DFT results

At the PBEsol+DMFT level, Ta₅Nb₂ [I4/mmm] shows a largest long-lived d-shell local moment in the paramagnetic state of 0.126 μB, a maximum instantaneous local moment of a d shell of 1.738 μB and a quasiparticle mass enhancement of 1.035.
According to DFT (LDA), NbRu2Mg [Fm-3m] has an atomic volume of 15 Å^3/atom.
According to DFT-PBEsol, InAl4As4Sb [I-4m2] has a transverse sound velocity vt of the polycrystalline aggregate of 2.813 km/s and a Debye temperature (elastic) of 318.5 K.
According to MS1, NiPt [Pmma] (P = 6 GPa) has a magnetic moment of 0.7 μ_B/atom. Measurements on NiPt (disordered, Fm-3m) at ambient pressure find a saturation moment per atom of 0.25 μB (disordered, vibrating sample magnetometer).
According to DFT (LDA), BaMgF4 [Cmcm] (+3% uniaxial strain along [010]) (remark: doubtful) has a harmonic average of the effective mass of holes over crystal directions of 8.001 m0.
At the DFT (r2SCAN) level, ZrCo3 [Pm-3m] shows an average DOS within approximately ±0.2 eV of the Fermi level of 0.994 states/eV per atom, a Fermi-surface average of vF of 2.677 10⁵ m/s, a spin polarisation in the vicinity of the Fermi level of -92.32 %, a single-crystal elastic constant C11 of 136.2 GPa, a single-crystal elastic constant C12 of 202.1 GPa and a single-crystal elastic constant C44 of 105.6 GPa.
At the r2SCAN+SOC level, WHfTe₄ [Cm] (lattice parameters set to WVTe₄ values) shows an average DOS within approximately ±0.2 eV of the Fermi level of 0.547 states/eV per atom.
According to r2SCAN+D3(BJ), C₅H₆N₄O [P2₁] has an average electron effective mass of 4.14 m0.
According to optB88-vdW, TaSi₂ [Pnma] (remark: doubtful: it includes the strain energy of another functional's geometry) has a formation enthalpy of -0.3 eV/atom. Experimentally, TaSi2 (C40, P6222) has a formation enthalpy of -28 kcal/mol.
At the DFT (LDA) level, HfGeO₄ [I-4m2] shows a harmonic average of the effective mass of holes over crystal directions of 3.462 m0.
According to DFT-PBEsol, Y₅AgSe₈ [I-4] ([001]–[100] shear strain: +2.25%) has an optical transition energy (median) of 3.977 eV, a strain energy per atom of 1.058 meV per atom and a τ_shear of 0.669 GPa.
At the DFT-PBEsol level, CdZn₅S₅Se [P3m1] shows an average electron effective mass of 0.15 m0.
According to hybrid DFT (HSE06), PdCu₂Zn₂ [R-3m] has a calculated Eg of 0.0 eV.
At the r2SCAN+D3(BJ) level, C₂HgN₂ [I-42d] shows an average electron effective mass of 1.29 m0.
According to DFT-PBEsol, Ru₂RhCo₄Ni [P4/mmm] has a density ρ of 10.93 g cm⁻³, an average nearest-neighbor distance of 2.503 Å, a length of lattice vector a of 3.603 Å, a c lattice constant of 7.018 Å and an average nearest-neighbor distance at the 12-coordinate Ru site of 2.526 Å.
At the r2SCAN+D3(BJ) level, La₂PbI₂ [R-3m] (under biaxial strain of -1% in the (001) plane) shows a calculated Eg of 0.4 eV.
At the GLLB-SC level, monoclinic Ba₂BiTaO₆ shows an average electron effective mass of 0.59 m0.
According to PET-OMat-S (machine-learned potential), KNiSbBr2Cl4 [C2] has a shear modulus (VRH average) of 5.90 GPa, a Hill-averaged Young's modulus of 15.71 GPa, a polycrystalline Poisson's ratio ν (Hill average) of 0.333, a longitudinal wave velocity of the polycrystalline aggregate of 2.763 km/s, a transverse sound velocity vt of the polycrystalline aggregate of 1.383 km/s and a Debye temperature (elastic) of 146.7 K.
According to hybrid DFT (HSE06), YRh₂Al₂ [I4/mmm] (lattice parameters set to YCo₂Al₂ values) has a calculated Eg of 0.0 eV.
According to DFT (r2SCAN), MnFePd₂ [I4/mmm] (lattice parameters set to TiFePd₂ values) has a K0 of 150 GPa.
At the MGGAC level, Mg₂RuFeO₆ [R3] (R3 chemical order, 77% hetero-pairs) (remark: doubtful) shows a maximum site-projected spin moment of 4.128 μB.
According to HSE12s, Zr₂TiCu₃ [P4/mmm] has a calculated Eg of 0.0 eV.
According to rVV10, C₄H₈N₁₀O₈ [P-1] (remark: doubtful) has a harmonic average of the effective mass of holes over crystal directions of 5.135 m0.
According to DFT (LDA), MnRhCoSi [F-43m] (under biaxial strain of -3% in the (001) plane) has an average DOS within approximately ±0.2 eV of the Fermi level of 0.582 states/eV per atom, a Fermi-surface average of vF of 3.189 10⁵ m/s, a spin polarisation in the vicinity of the Fermi level of -1.98 %, a maximum site-projected spin moment of 3.064 μB, a magnetocrystalline anisotropy energy (positive for an easy axis) of 0.113 meV per atom and a magnetocrystalline anisotropy energy density (positive for an easy axis) of 1.536 MJ/m³.